KCuS in Pnma
functional: r²SCANh
calculated least direct gap: 2.70 eV
density: 2.53 g/cm³
energy above competing phases: -27 meV/atom

BaTi2O5 in Pnma, gap: HSE06, wavelength: 589, thickness: 500
functional: r²SCAN with independent particles and HSE06's gap, at 589 nm
refractive index at 589 nm, if that lies below the direct gap: 2.092
birefringence at 589 nm, if that lies below the direct gap: 0.107

SrLa2Se4 in I-42d, temperature: 600, carriers: electrons, doping: 19
functional: strained cells' stresses (r²SCAN+rVV10)
longitudinal modulus, as AMSET was given it: 106 GPa

TiV5C4 in C2/m
functional: r²SCAN
remark: the magnetic order is undecided
magnetic moment: 0.04 μB per atom

Fe3Pd8 in I4/mmm
functional: r²SCAN
largest atomic moment: 3.36 μB
magnetisation: 0.90 T
size of the spin polarisation at Fermi level: 53 %
lead of parallel spins over the best other order: 4 meV per magnetic atom

SrIrBe in P4/nmm
functional: vdW-DF3-opt2
density: 6.65 g/cm³
energy above competing phases: 6 meV/atom
states at Fermi level: 0.47 per eV per atom

BaSe3 in P-421m
functional: r²SCAN
lattice thermal conductivity in its best direction at 300 K by the Boltzmann equation in r2SCAN: 1.06 W/(m K)

TlFe2Se2 in Cmcm
functional: r²SCAN
formation energy: -0.37 eV per atom